Simulation summary

[DFT (PBEsol)] tetragonal BiGa2Sb [P-4m2], P-4m2 chemical order, 67% hetero-pairs: energy relative to the P-4m2 ordering with 17% unlike pairs = 0.404 meV/atom
[HSE06 hybrid DFT] NaInCr2O8 [C2/m]: calculated direct gap E_g,dir = 3.970 eV